| compound | symmetry | case | method | density of states within about 0.4 eV of the Fermi energy [states/eV per atom] |
|---|---|---|---|---|
| HfZr2Ru3 | P4/mmm | W substituting for Hf, 1 in 4 | PBEsol | 0.550 |